First-principles data

* A15 Nb3Ge [Pm-3n], -0.75% uniaxial strain along [110]: HSE06 electronic density of states near the Fermi level (within about 0.2 eV) 0.902 states/eV per atom, energy difference ΔE with respect to the unstrained lattice -3.319 meV per atom, uniaxial normal stress (compression negative) -0.654 GPa
* InPd7 [No. 139], +3% uniaxial strain parallel to [100]: v2-sregTM electronic density of states near the Fermi level (within about 0.2 eV) 1.220 states/eV per atom
* ZrHfCSb [No. 186]: PBEsol electronic density of states near the Fermi level (within about 0.2 eV) 0.481 states/eV per atom
* AuCa2 [No. 64], +1% uniaxial strain parallel to [100]: HSE06 electronic density of states near the Fermi level (within about 0.2 eV) 0.606 states/eV per atom
* WNiP [P-62m]: OFR2 (remark: doubtful: the average over energy may be far from the value at the Fermi level itself, and can even change the other way) electronic density of states near the Fermi level (within about 0.2 eV) 0.682 states/eV per atom
* RhCaF6 [No. 148]: N12 electronic density of states near the Fermi level (within about 0.2 eV) 0.933 states/eV per atom, spin polarisation in the vicinity of the Fermi level -97.81 %, largest single-site spin moment (m_max) 0.663 μ_B
* Pd3PtW2 [No. 25]: HSE06 electronic density of states near the Fermi level (within about 0.2 eV) 0.404 states/eV per atom
* ZrSe [No. 129], fixed ZrS cell: PBEsol electronic density of states near the Fermi level (within about 0.2 eV) 0.638 states/eV per atom
* CuRu4Ta3 [No. 47], +1.5% uniaxial strain parallel to [001]: r²SCAN+SOC electronic density of states near the Fermi level (within about 0.2 eV) 0.297 states/eV per atom, energy difference ΔE with respect to the unstrained lattice 2.649 meV per atom, uniaxial normal stress (compression negative) 3.836 GPa
* NiCu2 [No. 63], fixed Cu2Al cell: PBEsol electronic density of states near the Fermi level (within about 0.2 eV) 0.586 states/eV per atom, orientationally averaged unscreened plasma frequency 4.646 eV, product of resistivity and electron mean free path, averaged over directions 11.39 10⁻¹⁶ Ω m²
* Ru2NbV3 [No. 123]: r²SCAN+SOC electronic density of states near the Fermi level (within about 0.2 eV) 1.056 states/eV per atom
* WTiZrSi6 [No. 3]: optB88-vdW electronic density of states near the Fermi level (within about 0.2 eV) 0.259 states/eV per atom
* La2AgCu [Fm-3m]: r2SCAN electronic density of states near the Fermi level (within about 0.2 eV) 0.823 states/eV per atom, Fermi velocity averaged over the Fermi surface 4.362 10⁵ m/s
* CuAl [No. 63]: LDA electronic density of states near the Fermi level (within about 0.2 eV) 0.279 states/eV per atom, Fermi velocity averaged over the Fermi surface 9.793 10⁵ m/s
* CdPt2Ca2 [No. 71]: HSE06 electronic density of states near the Fermi level (within about 0.2 eV) 0.328 states/eV per atom
* TaHfSc2O [No. 123]: LAK electronic density of states near the Fermi level (within about 0.2 eV) 0.924 states/eV per atom